* shorted capacitor of polar (Pca21) Hf0.5Zr0.5O2 (001) on W(110) and under Mo(110), 8 cation planes thick, ordered alloy, bcc W and bcc Mo strained to fit the film, abrupt single-domain model, polarization counted from cubic fluorite, polarized toward the top interface: RPBE on r2SCAN+rVV10 geometries (remark: the same calculation in HSE06 missed its lab check) electron barrier (interface that the polarization points away from) 1.37 eV, electron barrier (interface that the polarization points toward) 1.26 eV, hole barrier (interface that the polarization points away from) 2.79 eV, hole barrier (interface that the polarization points toward) 2.90 eV